Calculated properties

r2SCAN predicts that Sr3LaAu4 (space group Im-3m) has a wavelength (dip in reflectance) of 460 nm and a reflectance (dip in reflectance) of 9 %.

r2SCAN+rVV10 gives monoclinic Bi2Cu2Sr (space group P2_1/m) a wavelength (dip in reflectance) of 650 nm and a reflectance (dip in reflectance) of 43 %.